crystal  theory  remark  electron barrier [eV]  hole barrier [eV]
P6/mmm NbB2(10-11) on P63mc InN(10-10)  r2SCAN+rVV10 with HSE06 band edges  this method failed a lab check: a barrier's change between two metals on one substrate  -0.75  1.44
W–AlN(10-10) interface  r2SCAN with HSE06 band edges  this method failed its lab check  2.50  3.11
ScCu2Ga–GaN(0001) interface  r2SCAN with HSE06 band edges  this method failed its lab check  1.25  1.90
CoSi2–Si(001) interface, with segregated Ca  r2SCAN with HSE06 band edges  this method failed its lab check  0.35  0.77
Yb3Ge5–4H-SiC(0001) interface  r2SCAN with HSE06 band edges  this method failed its lab check  1.26  1.88
Zr5Si3–Si(001) interface, with segregated Al  r2SCAN with HSE06 band edges  this method failed its lab check  0.31  0.81
TiNiGa on 3C-SiC(001)  r2SCAN with HSE06 band edges  this method failed its lab check  0.12  2.11
Pt2Si–SiGe(110) interface  r2SCAN with HSE06 band edges  -  0.89  0.14